Calculated properties

rev-vdW-DF2 run on a 4-atom Pd cluster on Si(111), with one CH3 on each top Si atom, unreacted with the surface (remark: the same calculation in r2SCAN+rVV10 missed its lab check; a much lower form may have been missed; rests on an intact structure that is metastable against reacting with the surface; the flat form isn't level) finished: energy of the heaped or upright form less the flat-lying form = -1.44 eV
r2SCAN run on TiSi2 in Fddd, B bound to the Ti vacancy, 4 Si and 2 Ti around B, counting Ti vacancy formation relative to pure Ti, B supplied by B2H6 with loss of H2 (remark: not checked against measurements) finished: solution energy E_sol excluding zero-point energy = 4.58 eV, dissolution energy including zero-point vibrational energy = 4.25 eV
r²SCAN+rVV10 run on glassy SiO2 of low density, one He atom, energetically preferred site in one glass model, centered 3.09 Å from the nearest atom of the unperturbed network, closest approach He–O at 3.10 Å (remark: not checked against measurements; the glass is a bond-switching model) finished: E_sol (vs. free gas, < 0 if bound) = -0.04 eV, zero-point energy (ZPE) contribution to the energy of solution = 0.01 eV
optB88-vdW//rev-vdW-DF2 run on adsorbed [Ru(acac)2] on the (0001) surface of ruthenium, acac: acetylacetonate (remark: the same calculation in rev-vdW-DF2 missed its lab check) finished: formation energy referenced to solid Ru and gas-phase CH4, H2O and H2 = 8.21 eV
PBEsol run on substitutional Cl on the Al sublattice at the Σ9 (221)/[1-10] STGB in CsCl-type RuAl, 1 solute atom per 0.80 nm² (remark: not checked against measurements) finished: lowest segregation energy, referenced to a substitutional site in bulk RuAl (negative values favour segregation) = -0.87 eV
RPBE//r²SCAN+rVV10 run on Cu(111) surface with an adatom, reaction Cu* + 2 HCl(g) + 2 NH3(g) → CuCl2(NH3)2(g) + H2(g) at the added Cu atom (originally bonded to 3 Cu), surface area of 1.37 nm² per cell (remark: not checked against measurements) finished: total reaction energy per atom removed = -1.22 eV
RPBE on r²SCAN+rVV10 geometries run on single Bi atom on freestanding pristine monolayer GaSe (remark: not checked against measurements; assumes that the spin changes freely) finished: penetration barrier through the sheet from the landing site = 2.62 eV
PBE0-D3(BJ)//ωB97X-D3(BJ) run on gas-phase electron-impact dissociative ionization GeF2Cl + e⁻ → Cl⁺ + GeF2 + 2e⁻ (remark: not checked against measurements) finished: thermochemical threshold at 0 K = 14.71 eV
optB88-vdW//rev-vdW-DF2 run on adsorbed HN(CH3)2 on W(110) (remark: the same calculation in rev-vdW-DF2 missed its lab check on binding energies) finished: harmonic ΔG_ads at 200 °C, 10 Pa = -0.13 eV, harmonic ΔG_ads at 300 °C, 10 Pa = 0.12 eV, harmonic ΔG_ads at 400 °C, 10 Pa = 0.38 eV
LAK ΔSCF on r²SCAN geometries run on metal-insulator-metal stack of monoclinic (010) HfO2 with (001) TiN electrodes and an additional oxygen dose of 3.7 × 10¹⁴ atoms/cm², added Mg atom (bonded to 5 O at 1.96 to 2.17 Å; 3.2 Å into the monoclinic HfO2(010) from the electrode's outer plane) at Mg on Hf's site (3.2 Å into the monoclinic HfO2(010) from the electrode's outer plane) in a stack (remark: atoms' shifts narrowly missed their lab check; one small model of the interface; the oxide's binding energies are probably too high) finished: Mg 2p binding energy relative to the Fermi level, calibrated to one measured line = 50.27 eV
r²SCAN + spin-orbit coupling + Boltzmann transport with a constant mean free path run on CsCl-type RhBe, cell and coordinates from the r²SCAN meta-GGA (remark: the same calculation in r2SCAN missed its lab check) finished: ordinary Hall coefficient R0 in the weak-field limit at 295 K (negative for electron-like carriers) = 1.40 ×10⁻¹⁰ m³/C
DD-RSH-CAM run on zinc blende InP, Zr_In finished: nearest-neighbour Zr–P distance, charge state +1 = 2.51 Å, off-center displacement of Zr (charge state +1) = 0.10 Å
r²SCAN+rVV10 run on 4H-SiC(000-1) with single-bilayer steps and hydrogen passivation everywhere but the reaction site, reaction CH3* → CH2* + H* (decomposition of an adsorbed fragment; the group's H moves to a surface Si atom that is two bonds from its site) at two neighbouring atoms of a step's edge (Si-CH3 and bare Si), A = 2.62 nm² per surface cell (remark: not checked against measurements) finished: E_rxn = 0.47 eV
harmonic transition-state theory on rev-vdW-DF2 run on the reaction CH3CH2CH3* → CH3CH2CH2* + H* on Mo(321) (remark: this method missed its lab check on barriers) finished: log10 of the forward rate constant in s⁻¹ at 200 °C = 8.9, log10 of the forward rate constant in s⁻¹ at 300 °C = 9.5, log10 of the forward rate constant in s⁻¹ at 400 °C = 10.0, log10 of the reverse rate coefficient in s⁻¹ per surface site at 300 °C, for unit coverages of the reacting species = 0.8, log10 of the reaction probability per gas-surface collision at 300 °C = -2.4
r²SCAN on rescaled PBEsol geometries run on CoAl in Pm-3m, free-standing 0.71 nm thick (100) film, 5 atomic layers, both faces Al-terminated, 300 K, current along [011] (remark: not checked against measurements) finished: ballistic conductance per unit width = 6.41 G₀/nm, ballistic conductance per unit area = 0.704 ×10¹⁵ S/m², ballistic conductance per unit area relative to bulk = 1.86, conductivity relative to bulk at the same constant relaxation time = 2.35, majority-spin fraction of the ballistic conductance = 85 %
HSE06-D3(BJ)//r²SCAN+rVV10 with a CCSD(T) cluster correction run on otherwise H-terminated Si(001)-(2×1) with rebonded SB steps, reaction CH3* + H* → CH4(g) (recombinative desorption) at the two atoms of the upper terrace's last dimer (Ge-CH3 and Ge-H), A = 4.73 nm² per surface cell (remark: r2SCAN+rVV10 missed its lab check on barriers) finished: barrier height = 2.62 eV, backward barrier from the adsorbed products = 1.68 eV